Calculated properties

We ran rev-vdW-DF2 on the overall reaction Ti(C6H6)2 (g) + 2SiH4 (g) → TiSi2 (s) + C6H6 (g) + 3C2H2 (g) + 4H2 (g) (remark: this method missed its lab check, putting depositions too far uphill) and found that its E_elec(products) − E_elec(reactants) is 5.19 eV, its ΔG_rxn (200 °C, each gas at 1 bar) is 1.50 eV, its ΔG_rxn (300 °C, each gas at 1 bar) is 0.80 eV and its ΔG_rxn (400 °C, each gas at 1 bar) is 0.10 eV.

When the reaction Ni(Me-amd)2(g) → Ni(s) + 2 CH3CHNCH3(g) + 2 HCN(g) + H2(g) (Me-amd: N,N'-dimethylacetamidinate) is calculated with rev-vdW-DF2 (remark: this method missed its lab check, putting depositions too far uphill), the E_elec(products) − E_elec(reactants) is 2.90 eV, the ΔG_rxn (200 °C, each gas at 1 bar) is -0.43 eV, the ΔG_rxn (300 °C, each gas at 1 bar) is -1.02 eV and the ΔG_rxn (400 °C, each gas at 1 bar) is -1.61 eV.